Simulation summary

| Compound | Symmetry | Functional | Bulk modulus [GPa] |
|---|---|---|---|
| CuMn(CO3)2 | P-1 | r2SCAN+U | 109 |